Calculated properties

## Cd2P3Cl in C2/c
G0W0@r2SCAN (with r2SCAN's spin-orbit coupling added) results
calculated least direct gap by G0W0 with spin-orbit coupling: 2.54 eV
calculated excess of the least direct gap over the band gap by G0W0 with spin-orbit coupling: 0.45 eV

## RaAgTeF in P4/nmm
G0W0@r2SCAN (with r2SCAN's spin-orbit coupling added) results
calculated least direct gap by G0W0 with spin-orbit coupling: 2.29 eV
calculated excess of the least direct gap over the band gap by G0W0 with spin-orbit coupling: 0.00 eV

## In4Nb2O7 in P-3m1
G0W0@r2SCAN (with r2SCAN's spin-orbit coupling added) results
calculated least direct gap by G0W0 with spin-orbit coupling: 2.73 eV
calculated excess of the least direct gap over the band gap by G0W0 with spin-orbit coupling: 0.93 eV

## sodium iodate in Pnma
G0W0@r2SCAN (with r2SCAN's spin-orbit coupling added) results
calculated least direct gap by G0W0 with spin-orbit coupling: 6.40 eV
calculated excess of the least direct gap over the band gap by G0W0 with spin-orbit coupling: 0.22 eV

## BaAgTeF in P4/nmm
G0W0@r2SCAN (with r2SCAN's spin-orbit coupling added) results
calculated least direct gap by G0W0 with spin-orbit coupling: 2.60 eV
calculated excess of the least direct gap over the band gap by G0W0 with spin-orbit coupling: 0.00 eV

## PbBO2F in P21
G0W0@r2SCAN (with r2SCAN's spin-orbit coupling added) results
calculated least direct gap by G0W0 with spin-orbit coupling: 6.24 eV
calculated excess of the least direct gap over the band gap by G0W0 with spin-orbit coupling: 0.61 eV

## Ca2AsCl in R-3m
G0W0@r2SCAN (with r2SCAN's spin-orbit coupling added) results
calculated least direct gap by G0W0 with spin-orbit coupling: 2.60 eV
calculated excess of the least direct gap over the band gap by G0W0 with spin-orbit coupling: 0.00 eV

## inverse spinel magnesium indium sulfide in Imma
G0W0@r2SCAN (with r2SCAN's spin-orbit coupling added) results
calculated least direct gap by G0W0 with spin-orbit coupling: 2.36 eV
calculated excess of the least direct gap over the band gap by G0W0 with spin-orbit coupling: 0.00 eV